transition-state theory on r²SCAN+rVV10 (no better than guessing on published processes) predicts that the initial uptake of MoO2Br2 with no inhibitor on pair of bare Pt(111) and, as its reference, amorphous SiO2 with 4.1 OH/nm² (precursor at 10 Pa) (remark: this method missed its lab check on sticking probabilities; first steps on ideal surfaces, not a film's selectivity; one patch of a glass that a learned potential made; the limits are for a further step that takes 1 s or no time; the slab has a lower form; this approach missed its lab check on selectivity) has a lower bound on the orders of magnitude by which uptake is faster on Pt(111) than on SiO2 at 250 °C of 2.2, a lower bound on the orders of magnitude by which uptake is faster on Pt(111) than on SiO2 at 400 °C of 2.8, a lower bound on the orders of magnitude by which uptake is faster on Pt(111) than on SiO2 at 550 °C of 1.0, an upper limit of log10 of the uptake rate on Pt(111) over that on SiO2 at 250 °C of 4.6, an upper limit of log10 of the uptake rate on Pt(111) over that on SiO2 at 400 °C of 4.7 and an upper limit of log10 of the uptake rate on Pt(111) over that on SiO2 at 550 °C of 4.7.